Simulation summary

free-standing HfO2 slab (parent phase: monoclinic P21/c, orientation: (111), cation layers: 5), 4 O_ads (peroxide)/49 Å² on each face; PBEsol on r2SCAN+rVV10 geometries (remark: not checked against measurements); surface formation energy (mean of both faces, relative to the crystal and free O2 at 0 K): 1.90 J/m^2; relative energy ΔE taking the bulk m-phase (P21/c) and isolated O2 at 0 K as zero: 577.5 meV per cation; peroxide formation energy per added O, referenced to the clean slab and O2 (negative = exothermic): 0.381 eV; absolute vacuum-level difference between the two surfaces: 0.01 eV
β-Si3N4, point defect Ge_N, charge +3, on the N site with 3 Si at 1.73 to 1.74 Å, atom: N with 4 Si at 1.85 to 1.87 Å, 4.5 Å from the defect; r2SCAN ΔSCF (remark: such values missed their lab check); N 1s binding energy shift with respect to the corresponding site in the pristine bulk: 2.92 eV; N 1s core-level binding energy shift relative to the average over N sites in the perfect crystal: 3.02 eV; initial-state term of ΔEB(N 1s) (defective minus perfect crystal, same site): 3.13 eV; ΔEB(N 1s) due to final-state effects (vs. the same site in the pristine host): -0.21 eV